Simulation summary

a free-standing (110) film of 6 cation layers cut from rutile (P42/mnm) TiO2 (2×1 cell, bare, doped with 1 Ba for Ti and 1 O vacancy per 38 Å² cell, dopants in the second cation layer) was studied in PBEsol on r2SCAN+rVV10 geometries (remark: the same calculation in r2SCAN+rVV10 missed its lab check), where its ΔE_seg(Ba) relative to the central layer, negative favors segregation equals -0.729 eV per Ba. Within LDA on r2SCAN+rVV10 geometries, a free-standing (001) film of 6 cation layers cut from monoclinic (P21/c) ZrO2 (2×1 cell, bare, doped with 1 Ba for Zr and 1 O vacancy per 54 Å² cell, dopants in the second cation layer) (remark: the same calculation in r2SCAN+rVV10 missed its lab check; includes a lasting rearrangement of the host; the doped film is only metastable with the dopants in the middle) is found to have a ΔE_seg(Ba) relative to the central layer, negative favors segregation of -0.693 eV per Ba.